{"compound": "trigonal HfS2 (0001)/X1-La2SiO5 (10-1) heterojunction", "method": "r2SCAN+rVV10 with HSE06 band edges", "valence band offset of HfS2 with respect to La2SiO5 [eV]": 0.0590, "conduction band offset of HfS2 with respect to La2SiO5 [eV]": -4.34}
{"compound": "orthorhombic SrGd2O4 (001)/cubic CaO (100) heterojunction", "method": "r2SCAN+rVV10 with HSE06 band edges", "remark": "4f levels left out", "valence band offset of SrGd2O4 with respect to CaO [eV]": -0.101, "conduction band offset of SrGd2O4 with respect to CaO [eV]": -0.326}
{"compound": "trigonal SiO2 (01-11)/orthorhombic Li2PdO2 (001) heterojunction", "method": "r2SCAN+rVV10 with HSE06 band edges", "valence band offset of SiO2 with respect to Li2PdO2 [eV]": -2.43, "conduction band offset of SiO2 with respect to Li2PdO2 [eV]": 2.18}
{"compound": "I-42d CuAlTe2(110) on P3221 SiO2(01-11)", "method": "r2SCAN+rVV10 with HSE06 band edges", "valence band offset of CuAlTe2 with respect to SiO2 [eV]": 3.43, "conduction band offset of CuAlTe2 with respect to SiO2 [eV]": -2.32}
{"compound": "rock-salt NiO (100)/monoclinic Ga2O3 (100) heterojunction, lattice match 2", "method": "r2SCAN+rVV10 with HSE06 band edges", "valence band offset of NiO with respect to Ga2O3 [eV]": 1.81, "conduction band offset of NiO with respect to Ga2O3 [eV]": 2.27}
{"compound": "rhombohedral GeSb2Te4 (0001)/tetragonal HfO2 (100) heterojunction, lattice match 3", "method": "r2SCAN+rVV10 with HSE06 band edges", "valence band offset of GeSb2Te4 with respect to HfO2 [eV]": 2.30, "conduction band offset of GeSb2Te4 with respect to HfO2 [eV]": -3.78}
{"compound": "cubic PbSe (100)/cubic CaSe (100) heterojunction", "method": "r2SCAN+rVV10 with HSE06 band edges", "valence band offset of PbSe with respect to CaSe [eV]": 1.30, "conduction band offset of PbSe with respect to CaSe [eV]": -1.24}
{"compound": "β-ThCl4 (101)/tetragonal CuInSe2 (110) heterojunction", "method": "r2SCAN+rVV10 with HSE06 band edges", "valence band offset of ThCl4 with respect to CuInSe2 [eV]": -2.56, "conduction band offset of ThCl4 with respect to CuInSe2 [eV]": 1.78}